- substitutional chlorine impurity (Cl_O) in amorphous In-Ga-Zn-O of composition In:Ga:Zn = 5:1:6, O site originally coordinated by two Zn at 1.90 and 1.93 Å and one In at 2.09 Å: DD-PBE0 (remark: a learned potential made the glass; not checked against measurements; one site in one model; a lower form exists; includes a lasting rearrangement of the glass) Fermi level, counted upwards from the conduction band minimum, at which the ion takes two electrons and parts into a neutral O vacancy and a distant ion (charge +1) 0.62 eV
- (110) facet of α-PdCl2, reaction Pd* + 2 Cl* + CF3COOH(g) → Pd vacancy + PdCl(CF3COO)(g) + HCl(g) at a top Pd atom (originally bonded to 4 Cl), 1.55 nm² slab cell: r2SCAN+rVV10 (remark: this method missed its lab check on which materials etch) overall reaction energy per atom removed 5.42 eV